First-principles data

Crystal; Case; Method; Remark; Infrared intensity gained (per cell, as that of one line of the same height) [km/mol]
hydroxylated α-cristobalite SiO2(101) (single silanols, 4.9 OH/nm²); "gain peak (mostly the O-H stretch of weakly hydrogen-bonded OH bonded to Si; the lower in wavenumber of 2 such) in the infrared difference spectrum (after less before, reacting groups only, field normal to the surface, 20 cm-1 line width) of the step O-H* + RuCpEt(CO)2 → O-Ru(C5H5)(CO)2* + C2H6, 1.6 nm² cell"; r2SCAN+rVV10; "not checked against measurements; the product may have lower forms"; 18
clean Si(001)-(2×1) surface; gain peak (mostly the Ge-H stretch of GeH bonded to three Si) in the infrared difference spectrum (after less before, reacting groups only, field normal to the surface, 20 cm-1 line width) of the step H2O(g) → OH* + H* (at the two atoms of one dimer (bare Si and bare Ge)), 2.4 nm² cell; r2SCAN+rVV10; "not checked against measurements; the product may have lower forms"; 24
β-Si3N4(0001) with 6.0 NH2 and 6.0 NH per nm²; gain peak (mostly the antisymmetric C-H stretch of CH3 bonded to N) in the infrared difference spectrum (after less before, reacting groups only, field normal to the surface, 20 cm-1 line width) of the step N-H* + Mo(NtBu)2(NMe2)2 → N-Mo(NtBu)2(NMe2)* + HNMe2, 1.5 nm² cell; r2SCAN+rVV10; "not checked against measurements; the product may have lower forms"; 11